First-principles data

At the rev-vdW-DF2 level, CH3 adsorbed on Si-terminated RhSi(011) (MnP type, axes b < a < c) carrying 12.6 preadsorbed Si per nm² (cell cross-section 1.58 nm^2) (remark: the search may have missed a lower arrangement of the layer) shows a shortest bond from adsorbate C to surface Si of 1.89 Å and a C-H bond length within the adsorbate of 1.10 Å.